F8 Mn3 (No. 9) / r2SCAN+U+rVV10 / shear modulus 16.0 GPa / tensile modulus 40.7 GPa / Poisson ratio (ν) 0.27 / mass density 3.66 g/cc / incompressibility K 20.7 GPa / universal anisotropy index (5G_V/GR + KV/KR − 6) 3.6
Fe1 Ti4 Zn3 (No. 123) / DFT-r2SCAN / shear modulus 59.4 GPa / tensile modulus 153 GPa / Poisson ratio (ν) 0.29 / mass density 6.17 g/cc / incompressibility K 121 GPa / universal anisotropy index (5G_V/GR + KV/KR − 6) 1.9
Ca1 In4 O8 Y1 (No. 160) / DFT-r2SCAN / shear modulus 40.8 GPa / tensile modulus 111 GPa / Poisson ratio (ν) 0.36 / mass density 5.81 g/cc / incompressibility K 132 GPa / universal anisotropy index (5G_V/GR + KV/KR − 6) 0.29
Ti4GeC2S (P-6m2) / DFT-r2SCAN / shear modulus 126 GPa / tensile modulus 304 GPa / Poisson ratio (ν) 0.21 / mass density 5.15 g/cc / incompressibility K 173 GPa / universal anisotropy index (5G_V/GR + KV/KR − 6) 0.05
Ba1 P1 Sn1 (No. 129) / r2SCAN+rVV10 / shear modulus 16.2 GPa / tensile modulus 42.9 GPa / Poisson ratio (ν) 0.32 / mass density 4.94 g/cc / incompressibility K 40.0 GPa / universal anisotropy index (5G_V/GR + KV/KR − 6) 6.2
In3 Pd1 Pt2 Zr3 (No. 189) / DFT-r2SCAN / shear modulus 63.1 GPa / tensile modulus 166 GPa / Poisson ratio (ν) 0.31 / mass density 10.6 g/cc / incompressibility K 146 GPa / universal anisotropy index (5G_V/GR + KV/KR − 6) 0.50
As2 Ba6 N1 P1 (No. 14) / r2SCAN+rVV10 / shear modulus 13.2 GPa / tensile modulus 35.2 GPa / Poisson ratio (ν) 0.33 / mass density 4.84 g/cc / incompressibility K 34.8 GPa / universal anisotropy index (5G_V/GR + KV/KR − 6) 0.63
Li2 Se4 Sn1 Zn1 (No. 7) / DFT-r2SCAN / shear modulus 16.3 GPa / tensile modulus 42.4 GPa / Poisson ratio (ν) 0.30 / mass density 4.28 g/cc / incompressibility K 34.8 GPa / universal anisotropy index (5G_V/GR + KV/KR − 6) 0.22; vs experiment: density = 4.362 g/cm³ (monoclinic, calculated from X-ray cell)
Au1 Ca4 Cu1 N2 (No. 38) / DFT-r2SCAN / shear modulus 34.8 GPa / tensile modulus 87.4 GPa / Poisson ratio (ν) 0.26 / mass density 4.81 g/cc / incompressibility K 59.5 GPa / universal anisotropy index (5G_V/GR + KV/KR − 6) 0.16
Ca1 Hf2 Rh3 (No. 123) / DFT-r2SCAN / shear modulus 50.5 GPa / tensile modulus 133 GPa / Poisson ratio (ν) 0.32 / mass density 10.6 g/cc / incompressibility K 120 GPa / universal anisotropy index (5G_V/GR + KV/KR − 6) 0.11
Er4Ir7Ge6 (Im-3m) / DFT-r2SCAN / shear modulus 109 GPa / tensile modulus 271 GPa / Poisson ratio (ν) 0.25 / mass density 14.2 g/cc / incompressibility K 179 GPa / universal anisotropy index (5G_V/GR + KV/KR − 6) 0.03
Cu1 Ir1 Mg1 (No. 74) / DFT-r2SCAN / shear modulus 63.3 GPa / tensile modulus 167 GPa / Poisson ratio (ν) 0.32 / mass density 10.3 g/cc / incompressibility K 153 GPa / universal anisotropy index (5G_V/GR + KV/KR − 6) 0.47